At the ωB97M-V/C-PCM//B3LYP-D4 level, the aqueous cleavage of the Si-H bond of Si-H on the dimer of a nine-atom cage cut from Si(100) and capped with H (a cluster model of silicon) by OH⁻ with N(CH3)4⁺ (3 further explicit waters, etchant at 1 mol/L, its parts already together, associative path) (remark: this method missed its lab check) shows a Gibbs free energy of association of the separated reactants into the reactant complex at 25 °C of 32.5 kJ mol⁻¹, a Gibbs free energy change at 25 °C from the separated reactants to transition state 1 (Si-O bond-forming step) of 36.7 kJ mol⁻¹, a free energy of the adduct intermediate relative to the isolated reactants at 25 °C of 9.2 kJ mol⁻¹, a ΔG‡ of TS2 (Si–H scission with H transfer, 25 °C) measured from the separated reactants of 57.9 kJ mol⁻¹ and a relative free energy of the product complex (PC) at 25 °C, with the sum of the isolated reactants set to zero of -64.3 kJ mol⁻¹.
According to ωB97M-V/SMD//B3LYP-D4, the breaking of the silicon-silicon bond in SiH(SiH3)2-SiH3 (a molecular model of silicon) by HF under aqueous conditions (associative pathway, 4 additional explicit waters, etchant concentration 1 mol/L) (remark: this method missed its lab check) has a Gibbs free energy of association of the separated reactants into the reactant complex at 25 °C of 30.6 kJ mol⁻¹, a Gibbs energy change at 25 °C on going from the separated reactants to transition state 1 (Si-F formation accompanied by 2 H transfers) of 84.2 kJ mol⁻¹, a free energy of the adduct intermediate relative to the isolated reactants at 25 °C of 80.9 kJ mol⁻¹, a ΔG(separated reactants → TS2) at 25 °C (H transfer with Si–Si bond breaking) of 119.4 kJ mol⁻¹ and a relative free energy of the product complex (PC) at 25 °C, with the sum of the isolated reactants set to zero of -40.3 kJ mol⁻¹.
According to LC-ωPBE-D3(BJ)/SMD//B3LYP-D4, the aqueous cleavage of the Si-Si bond of SiH(SiH3)2-SiH3 (a cluster model of silicon) by HF2⁻ (4 further explicit waters, etchant at 1 mol/L, associative path) (remark: this method missed its lab check) has a Gibbs free energy of association of the separated reactants into the reactant complex at 25 °C of 23.4 kJ mol⁻¹, a Gibbs energy change at 25 °C on going from the separated reactants to transition state 1 (Si-F formation accompanied by 2 H transfers) of 76.4 kJ mol⁻¹, a free energy of the adduct intermediate relative to the isolated reactants at 25 °C of 69.8 kJ mol⁻¹, a Gibbs free energy change from the separate reactants to transition state 2 (Si–Si bond rupture with 2 H transfers) at 25 °C of 134.5 kJ mol⁻¹ and a relative free energy of the product complex (PC) at 25 °C, with the sum of the isolated reactants set to zero of -32.2 kJ mol⁻¹.
According to r2SCAN-D4/SMD//B3LYP-D4, Si-C bond oxidation of Si(OH)F2-CH2SiH3 (cluster model for SiC or SiCO) by aqueous H2SO5 (stepwise oxidation by 1 molar preassociated etchant with 3 added explicit waters) (remark: this method missed its lab check) has a Gibbs free energy of association of the separated reactants into the reactant complex at 25 °C of 16.7 kJ mol⁻¹, a free energy of the adduct intermediate relative to the isolated reactants at 25 °C of 59.1 kJ mol⁻¹, a second-transition-state Gibbs free energy relative to the reactant asymptote, C-O forms, Si-C breaks, O-O breaks and H transfer, 25 °C of 87.3 kJ mol⁻¹ and a relative free energy of the product complex (PC) at 25 °C, with the sum of the isolated reactants set to zero of -299.8 kJ mol⁻¹.